[HSE06 on r²SCAN geometries] carborundum (F-43m), P_C at the Si core of the 90° Shockley partial dislocation, Burgers vector 1/6⟨112⟩, line along ⟨110⟩, glide plane (111), core structure: glide set, with the double-period reconstruction, one defect per 12.3 Å of line (remark: the same calculation in r2SCAN missed its lab check in Si): dislocation binding energy for a Fermi level 0.64 eV above the valence band maximum, positive if attractive = 1.58 eV, dislocation binding energy for a Fermi level 2.23 eV above the valence band maximum, positive if attractive = 1.58 eV
[HSE06 on r²SCAN geometries] gallium monoarsenide (F-43m), substitutional Mn on the Ga site at the As core of the Lomer edge dislocation, Burgers vector 1/2⟨110⟩, line along ⟨110⟩, glide plane (001), core structure: 5/7 ring, one defect per 16.0 Å of line (remark: the same calculation in r2SCAN missed its lab check in Si; includes the potential of a charged line, which depends on the cell; the crystal between the cell's cores is strongly sheared): binding energy to the dislocation in charge state -1 (positive = attractive) = 1.13 eV
[HSE06 on r²SCAN geometries] elemental silicon (Fd-3m), lithium interstitial at the 30° Shockley partial, Burgers vector 1/6⟨112⟩, line along ⟨110⟩, glide plane (111), core structure: glide set, with its core atoms paired along the line, one defect per 15.4 Å of line (remark: the same calculation in r2SCAN missed its lab check): dislocation binding energy for a Fermi level 0.16 eV above the valence band maximum, positive if attractive = 0.44 eV, dislocation binding energy for a Fermi level 1.11 eV above the valence band maximum, positive if attractive = 0.44 eV
[HSE06 on r²SCAN geometries] germanium (Fd-3m), Bi replacing Ge at the 90° Lomer dislocation, Burgers vector 1/2⟨110⟩, line along ⟨110⟩, glide plane (001), core structure: 5/7 ring, one defect per 16.1 Å of line (remark: the same calculation in r2SCAN missed its lab check in Si; an electronic state is unsure; the crystal between the cell's cores is strongly sheared): binding energy to the dislocation in charge state +1 (positive = attractive) = 0.70 eV